Computed values

1. BaPbHf2O6 in #25: LDA mean electron mass 0.95 electron masses
2. Cd2HgSnTe4 in #1: PBEsol mean electron mass 0.16 electron masses
3. LaZrSbO6 in #149: PBEsol mean electron mass 0.56 electron masses
4. MgSn5O6 in #99, at 1.5 GPa: LDA mean electron mass 0.33 electron masses
5. LiBSe2 in #122: LDA mean electron mass 0.39 electron masses
6. Sr2GeO4 in #70, +1.6% uniaxial strain along [100], other dimensions held: PBEsol mean electron mass 0.39 electron masses
7. Al2S3 in #109: BLYP mean electron mass 0.46 electron masses
8. vacancy-ordered double perovskite Cs2TeBr6 in #225, +1.5% uniaxial strain along [001], other dimensions held: PBEsol mean electron mass 0.40 electron masses